HSE06-D3(BJ)//r²SCAN+rVV10 with a CCSD(T) cluster correction run on Si(111) with a full layer of F, one on each top Si atom, etch step (*Si)3Si• + CH3F(g) → (*Si)3SiF + CH3(g) (the dangling bond taking F from CH3F), A = 1.15 nm² per surface cell (remark: not checked against measurements) finished: adsorption energy before reaction (negative if bound) = -0.22 eV, reaction energy at infinite separation of both reactants and products = -0.88 eV, reaction energy with products still adsorbed, relative to the separated reactants = -0.97 eV, desorption energy of the volatile product = 0.10 eV